Crystal  Space group  System  Theory  Remark  Result
bare α-Al2O3(0001)  -  surface Al atom (bonded to H and 3 O; 0.6 Å above the adsorbate-free surface's top heavy atom) beside reacted SiH3(NEt2) (split into C4H12NSi (on Al and O) and H (on Al)), coverage 0.73 per nm²  PBEsol ΔSCF on r2SCAN+rVV10 geometries  its lab check passed, but had no case like this; other products may be lower  Al 2p3/2 binding energy shift relative to the substrate peak -0.38 eV
Ir  Fm-3m  substitutional W impurity (W_Ir)  DFT (r2SCAN)  -  QTAIM atomic charge q(W) 1.37 e; magnetic moment on the W atom 0.0 Bohr magnetons; defect relaxation volume 1.3 Å³; d_min(W-Ir) 2.70 Å
clean Si(001)-(2×1) surface  -  gain peak (mostly the antisymmetric stretch of H bonded to two Si) in the infrared difference spectrum (after less before, reacting groups only, field normal to the surface, 20 cm-1 line width) of the step Si2H6(g) → Si2H5* + H* (at the two atoms of one dimer (bare Si and bare Si)), cell area 2.4 nm²  r2SCAN+rVV10  not checked against measurements; this method's intensities are noisy on Si and Ge, and weak ones by twofold or more; the product may have lower forms  increase in infrared intensity per cell (equivalent single line of the same height) 110 km/mol
a-In–Ga–Zn–O with cation ratio In:Ga:Zn = 2:1:1  -  H atom (neighbours Ga at 1.58 Å (which has 4 O); nearest O at 2.56 and 2.61 Å; H at 2.16 Å) at an O vacancy holding two H (charge 0; as two H on metals; the missing O was bonded to 2 Ga and 1 Zn; nearest metals Ga at 1.9 Å, Zn at 1.9 Å, Ga at 2.2 Å, Ga at 2.8 Å and In at 3.6 Å)  HSE06 on r2SCAN geometries  such values missed their lab check, which had only other elements; a learned potential made the glass; includes a lasting rearrangement of the glass  C_Q (e²qQ/h) of ²H 0.072 MHz; quadrupolar asymmetry parameter η_Q 0.10
bare W(110)  -  tetrakis(ethylmethylamido)hafnium adsorbed on a full inhibitor layer of butanal (bound by butanal → C4H7O* + ½ H2; 4.0 per nm²), less one molecule per cell,, 1.48 nm² cell  r2SCAN+rVV10  not checked against measurements  molecular ΔE_ads (negative for binding) -1.12 eV
(101) surface of α-cristobalite SiO2 at a coverage of 4.9 OCH3 nm⁻²  -  reaction aniline → C6H6N(CH3)* + H* (in which the surface's O-C bond parts, with what it took from the surface in brackets), 1.63 nm² supercell  ωB97M-V//r2SCAN+rVV10  r2SCAN+rVV10 missed its lab check on barriers  reaction barrier from the adsorbed state 3.13 eV; E_TS − E(separated reactants) 2.48 eV
lone Rh atom on a substrate-free h-BN monolayer having a divacancy  -  -  HSE06+rVV10 on r2SCAN+rVV10 geometries  the same calculation in r2SCAN+rVV10 missed its lab check  binding energy at the most stable site, relative to the free atom (positive = bound) 7.51 eV; transition-state energy relative to the isolated atom, for passage through the sheet -6.85 eV; energy at the most stable site relative to an adatom on the pristine sheet -6.56 eV; energy change from an adatom on the pristine sheet to the transition state for crossing the sheet -5.90 eV
4H-CSi  -  B–B complex (B_C–B_C), 4H polytype, charge +1, spin 1/2, on the quasi-cubic site of C and the quasi-cubic site of C, about C1 symmetry, nucleus: C with 4 Si at 1.84 to 1.91 Å, 3.12 Å from the atom with the most spin  DD-PBE0 on HSE06 geometries  probably depends on the cell's size  A_iso(¹³C) 3.92 MHz; dipolar part of the ¹³C hyperfine interaction, (A∥ − A_iso)/2 5.34 MHz; site spin magnetisation (Voronoi-cell integration) 0.044 electrons
H interstitial in amorphous In-Ga-O (In:Ga = 3:1)  -  average of O sites with first-shell composition In2Ga2  DFT (r2SCAN)  a learned potential made the glass; not checked against measurements  ΔE relative to the O-site average, q = +1 0.25 eV
NiPr2⁻ formation from SiCl3(NiPr2) by gas-phase DEA with loss of neutral SiCl3  -  -  ωB97M-V//ωB97X-D3(BJ)  not checked against measurements  thermodynamic threshold energy at 0 K 3.45 eV
oxygen interstitial in an orthorhombic Hf0.5Zr0.5O2 capacitor with W(001) electrodes  -  1.9 Å from the outermost atomic plane of the electrode at interface 1, 7.5×10¹³ cm⁻²  DFT (r2SCAN)  one site in one model  Bader electron transfer from the defect to the electrode -0.92; nearest-neighbour distance of the O atom (O–Hf) 2.03 Å; QTAIM atomic charge of O -1.35 e
bare C54-TiSi2(001)  -  reaction Hf(NMe2)4 → C8H23HfN4* + H* (by C-H scission; Hf(NMe2)4 = tetrakis(dimethylamido)hafnium) at a full inhibitor layer of butanal (bound by butanal → C4H7O* + H*; 3.8 per nm²), less one molecule per cell,, 1.57 nm² cell, gas at 10 Pa  transition-state theory on rev-vdW-DF2//r2SCAN+rVV10  not checked against measurements; the inhibitors move aside, over an unknown barrier; the slab has a lower form; with estimated vibrations  Arrhenius activation energy referenced to the adsorbed state at 250 °C 1.28 eV; log10 k_fwd (k_fwd in s⁻¹, adsorbed reactant) at 250 °C -4.3; base-10 logarithm of the reactive sticking coefficient, 250 °C -14.7
Cl-covered monoclinic HfO2(-111), 9.2 Cl atoms/nm²  -  ligand transfer Cl* + CH3COOH → CH3COO* + HCl, which hands CH3COO to a top Hf atom (originally bonded to 4 O and 3 Cl), 1.31 nm² surface cell  ωB97M-V//r2SCAN+rVV10  not checked against measurements; a far lower form of the product probably exists; includes the strain of a crowded layer  energy of the adsorbed products relative to the separated reactants, before desorption -0.30 eV
zinc-blende AsGa  -  Si–vacancy complex (Si_Ga–V_As), overall spin moment 1 μB when the defect charge is +1, 0 μB when it is 0  hybrid DFT (HSE06)  one charge is never the lowest (negative U); from an extrapolated curve; such barriers missed their lab check, and real ones can be far lower  classical thermal barrier for electron capture from the 1D configuration-coordinate model, starting charge state +1 0.38 eV; classical hole trapping barrier from configuration-coordinate potential energy curves, defect charge 0 before capture 0.00 eV
Ru  P63/mmc  diffusion of interstitial Cl, Cl in 7-fold Ru coordination at the rate-determining saddle point for three-dimensional diffusion  DFT (r2SCAN)  rough, from a coarse k-mesh  defect relaxation volume 20.6 Å³
the gas-phase ion-pair formation e⁻ + TaOF2 → TaF2⁺ + O⁻ + e⁻  -  -  ωB97M-V//ωB97X-D3(BJ)  not checked against measurements  thermodynamic threshold energy at 0 K 14.46 eV